First-principles data

the gas-phase reaction Ru(allyl)2(cod) + H2 → Ru(allyl)H(cod) + propene (cod: 1,5-cyclooctadiene) was studied in r²SCAN-D4//PBE0-D3(BJ) (remark: not checked against measurements; oxidative addition wasn't searched), where its Δ‡H (one step, 298 K, from separated reactants) equals 108.2 kJ mol⁻¹. Within r²SCAN-D4//PBE0-D3(BJ), the gas-phase reaction InH2(NEt2) → InH + HNEt2 (remark: not checked against measurements) is found to have a one-step enthalpic barrier at 298 K of 168.6 kJ mol⁻¹.